{"formula": "monoclinic HfO2", "sg": "P21/c, no. 14", "case": "vacancy–W complex (Va_O–W_Hf), +1 charge state, spin-1/2, at the O site with 4 Hf neighbors at an average distance of 2.20 Å, near-C1 symmetry", "xc": "PBEsol on HSE06 geometries", "net spin magnetization summed over all Hf sites [electrons]": 0.04, "net spin magnetization summed over all O sites [electrons]": 0.24, "net spin magnetization summed over all W sites [electrons]": 0.72}